* HfMnAu4 (P4/mmm): MACE-MPA-0 (machine-learned potential) volume 17.9 Å³ per atom
* Sn4S5 (I4/m), +2.4% biaxial strain in the (110) plane, other dimensions held: DFT (LDA) density of states within about 0.2 eV of the Fermi level 0.463 states/eV per atom, energy relative to the unstrained cell 10.90 meV/atom, mean in-plane stress, positive in tension 2.855 GPa
* SiGe (R-3m), +1.5% biaxial strain in the (0001) plane: MACE-MPA-0 (machine-learned potential) volume 22.2 Å³ per atom
* Ga4BP5 (R3m): MS1 volume 18.6 Å³ per atom
* Ga3AlN2PAs (Cm): SevenNet-l3i5 (machine-learned potential) highest zone-centre vibration of the computed cell 481.5 cm⁻¹, energy of mixing from Ga4N2PAs and Al4N2PAs in the I-42m structure -4.329 meV/atom
* Ga2Al3PAs4 (Imm2): HSE12 computed smallest direct gap 2.342 eV
* ZnVBaF6 (P312): MACE-MPA-0+D3(BJ) (machine-learned potential) elastic constant C44 28.79 GPa, Poisson's ratio (Hill average) 0.361, longitudinal speed of sound in a polycrystal 4.516 km/s, transverse speed of sound in a polycrystal 2.104 km/s, elastic Debye temperature 278.6 K
* HgCdPdRb2Cl8 (Cm): DFT (r2SCAN) volume 27.6 Å³ per atom
* SnVZr (P4/nmm), on the lattice of ZrTiSn: DFT (r2SCAN) resistivity times mean free path, ρλ (along c) 39.85 10⁻¹⁶ Ω m²
* AlCu3 (P63/mmc): DFT (LDA) density of states within about 0.2 eV of the Fermi level 0.306 states/eV per atom, energy relative to the Fm-3m structure -23.81 meV/atom
* Zn3PBrI2 (Pm): rMGGAC electron effective mass 0.31 electron masses
* PtY3Mg3Si2 (P-62m): GAM computed band gap 0.00 eV
* CuMo (P21/m), on the lattice of MoAg: hybrid DFT (HSE06) (remark: doubtful) mean Fermi velocity 5.381 10⁵ m/s
* NdCsO2 (R-3m), at 2 GPa: DFT (r2SCAN) (remark: without LO-TO splitting) highest zone-center phonon 443 cm⁻¹
* CsMgH2F (P4/mmm): DFT-PBEsol (remark: without LO-TO splitting) highest zone-center phonon 890 cm⁻¹
* WHf4 (I4/m): GAM volume 21.1 Å³ per atom
* BeZn3Se2Te2 (Pmm2), at 4.5 GPa: DFT (r2SCAN) lattice constant a 3.989 Å, lattice constant b 4.003 Å, lattice constant c 11.30 Å, density 5.689 g/cm³, mean distance to the nearest neighbour 2.415 Å, shortest distance from Te to its first shell of neighbours 2.407 Å
* Zn2SrBaSi2 (P-3m1): PET-OMat-S (machine-learned potential) (remark: without LO-TO splitting) highest zone-center phonon 263 cm⁻¹
* Hf2ZrN (Immm): DFT-PBEsol density of states within about 0.2 eV of the Fermi level 0.683 states/eV per atom, mean Fermi velocity 3.039 10⁵ m/s, Drude plasma energy (mean over directions) 3.745 eV, resistivity times mean free path, ρλ (mean over directions) 13.59 10⁻¹⁶ Ω m²
* L21 SnCo2Sc, at 20 GPa: hybrid DFT (HSE06) (remark: without LO-TO splitting) highest zone-center phonon 308 cm⁻¹
* CoCa3O6 (C2/m): DFT-PBEsol lowest optical phonon at the zone centre (negative if imaginary) 11.11 cm⁻¹
* 2-MnP4 (P-1), +1% biaxial strain in the (010) plane: DFT (LDA) computed band gap 0.42 eV; vs measured: unstrained MnP4 (monoclinic 8-layer (8L), C2/c): band gap = 0.28 eV (single crystal, thermal gap, twice the resistivity activation energy, resistivity vs temperature)
* Sc4In2AsTe (Cmmm): SG4 volume 23.4 Å³ per atom
* ZnRuLaB2 (I-4m2): HSE12s bulk modulus 111 GPa
* Sc6Mg2C (Fm-3m): LAK density of states within about 0.2 eV of the Fermi level 0.838 states/eV per atom
* Ti3TaC4 (Pm-3m): r²SCAN-L volume 10.4 Å³ per atom
* Cd2HgMgTe4 (Pmm2): DFT-PBEsol volume 34.0 Å³ per atom
* SnInNaF6 (P312): DFT (r2SCAN) (remark: doubtful: two programs disagree under PBEsol) lattice constant c 5.574 Å
* In6Bi2SbTe2Se (Cm): DFT (r2SCAN) volume 29.1 Å³ per atom
* K3TaSeTe3 (R3m): revTPSS (remark: doubtful: it includes the strain energy of another functional's geometry) formation energy -0.87 eV per atom
* WZn2CdAs4 (I-42m): DFT-PBEsol elastic constant C33 84.19 GPa, elastic constant C44 15.12 GPa, Poisson's ratio (Hill average) 0.391, longitudinal speed of sound in a polycrystal 3.671 km/s, transverse speed of sound in a polycrystal 1.555 km/s, elastic Debye temperature 182.6 K
* Mg2CaP2 (P-3m1): DFT (r2SCAN) mean lattice thermal conductivity at 300 K 8.729 W/(m K), lattice thermal conductivity across the c axis at 300 K 9.158 W/(m K), lattice thermal conductivity along the c axis at 300 K 7.872 W/(m K), mean lattice thermal conductivity at 300 K with a single isotope of each element 8.989 W/(m K)